At the SevenNet-0 (machine-learned potential) level, MgZnSe2 (Pmn21) shows an incompressibility of 45 GPa.
According to hybrid DFT (HSE06), RuAu5 (Cmmm) (remark: doubtful: the cell isn't fully relaxed) has an average DOS within approximately ±0.2 eV of the Fermi level of 0.324 states/eV per atom, a spin polarization P close to the Fermi level of -30.95 % and a maximum spin magnetic moment on a single atom of 2.313 μB.
At the PET-OMAD-S (machine-learned potential) level, B31 NiSi (+1% biaxial strain in the (100) plane) shows an E$_{strain}$ of 1.498 meV per atom and an average in-plane stress (σ$_{xx}$ + σ$_{yy}$)/2 (tensile > 0) of 2.049 GPa.
At the PBEsol+DMFT level, Zn$_3$CoN (zinc cobalt nitride) (P4/mmm, no. 123) shows a maximum long-time d-shell magnetic moment in the paramagnetic phase of 0.407 μB, a largest instantaneous d-shell magnetic moment of 1.450 μB and an effective mass enhancement of 1.591.
According to DFT (r2SCAN), BiPO$_4$ (Cmcm, no. 63) (at 8 GPa) has a distance from oxygen to the furthest atom in its first coordination sphere of 1.536 Å and a relative volume variation of -7.270 %.
At the DFT-LDA level, Ta$_3$Pd$_2$ intermetallic (I4/mmm, no. 139) (+2% biaxial strain in the (001) plane) shows an average DOS within approximately ±0.2 eV of the Fermi level of 0.722 states/eV per atom and an average in-plane stress (σ$_{xx}$ + σ$_{yy}$)/2 (tensile > 0) of 6.138 GPa.
At the DFT (PBEsol) level, ordered BeS$_{0.2}$Te$_{0.8}$ (R3m, no. 160) (+1% biaxial strain in the (10-10) plane) shows a calculated electronic band gap of 1.45 eV.
According to DFT (PBEsol), Y3IrZn2Al3 (P-62m) has an incompressibility of 84 GPa.
At the DFT (PBEsol) level, HfNbCN (Pmma, no. 51) shows an average DOS within approximately ±0.2 eV of the Fermi level of 0.302 states/eV per atom, a Voigt–Reuss–Hill shear modulus of 158.0 GPa, a polycrystalline Young's modulus (Hill) of 399.8 GPa, a VRH Poisson's ratio of 0.265, a longitudinal wave velocity of the polycrystalline aggregate of 6.715 km/s and a transverse elastic wave velocity in the polycrystal of 3.798 km/s.
At the DFT (PBEsol) level, BeZn$_3$Se$_4$ (beryllium zinc selenide) (Pm, no. 6) (+2.4% biaxial strain in the (010) plane) shows a softest optical mode frequency at q = 0 (negative if unstable) of 56.60 cm⁻¹, an average electronic part of the relative permittivity of 6.997 and an orientationally averaged refractive index in the long-wavelength limit of 2.645.
At the DFT (PBEsol) level, TiRhCuGa (F-43m) (on the lattice of TiRhCuSn) shows a softest optical mode frequency at q = 0 (negative if unstable) of 59.95 cm⁻¹.
At the DFT (r2SCAN) level, Cd3ZnSe4 (R3m) (at 4 GPa) shows a softest optical mode frequency at q = 0 (negative if unstable) of 20.28 cm⁻¹.
At the DFT (PBEsol) level, Hf3Zr (Pm-3m) shows a softest optical mode frequency at q = 0 (negative if unstable) of 87.73 cm⁻¹, a λ of 1.120 and an electron mean free path at 300 K of 2.199 nm.
At the DFT (r2SCAN) level, BaCaIrAgN (Imma, no. 74) (-1% biaxial strain in the (001) plane) shows a length of lattice vector a of 7.460 Å, a b lattice parameter of 7.540 Å, a c of 7.878 Å, a D$_{calc}$ of 7.367 g/cm^3, a mean nearest-neighbor separation of 2.502 Å and a shortest bond length from Ag to its first coordination sphere of 3.303 Å.
According to DFT (PBEsol), NbPdSi (P63/mmc) has a heat of formation of -0.55 eV/atom.
At the DFT (PBEsol) level, V$_2$Cu$_3$Zn intermetallic (P4/mmm, no. 123) shows a heat of formation of 0.05 eV/atom.